Computed values

## reaction Mo(CH2CHCHCH2)3(g) + 2 H2(g) → Mo(s) + CH2CHCHCH2(g) + 4 C2H4(g)
optB88-vdW//rev-vdW-DF2 results
remark: this method missed its lab check, putting depositions too far uphill
electronic reaction energy: 0.18 eV
reaction free energy with each gas at 1 bar (200 °C): -1.85 eV
reaction free energy with each gas at 1 bar (300 °C): -2.30 eV
reaction free energy with each gas at 1 bar (400 °C): -2.73 eV

## the reaction Ru(cymene)(tmm)(g) + 9 H2(g) + 3 NH3(g) → Ru(s) + 3 HCN(g) + 11 CH4(g), cymene: p-cymene, tmm: trimethylenemethane
RPBE//rev-vdW-DF2 results
remark: this method missed its lab check, putting depositions too far uphill
electronic reaction energy: -6.79 eV
reaction free energy with each gas at 1 bar (200 °C): -7.55 eV
reaction free energy with each gas at 1 bar (300 °C): -7.88 eV
reaction free energy with each gas at 1 bar (400 °C): -8.18 eV

## reaction 1/2 [RhCl(PF3)2]2(g) + 1/4 Si2H6(g) → Rh(s) + 2 PF3(g) + 1/2 SiCl2(g) + 3/4 H2(g)
RPBE//rev-vdW-DF2 results
remark: this method missed its lab check, putting depositions too far uphill
electronic reaction energy: 0.84 eV
reaction free energy with each gas at 1 bar (200 °C): -1.17 eV
reaction free energy with each gas at 1 bar (300 °C): -1.55 eV
reaction free energy with each gas at 1 bar (400 °C): -1.92 eV